DFT results

Calculations on Al-site Ta (Ta_Al) in cubic ordered AlSb₀.₇₅As₀.₂₅ (P4̄3m) (ordered alloy) with r2SCAN+rVV10 yield a Bader charge of the Ta atom (defect charge +2) of 1.30 e, a Bader charge of the Ta atom (defect charge +1) of 1.21 e and a Bader charge of the Ta atom (defect charge 0) of 1.08 e.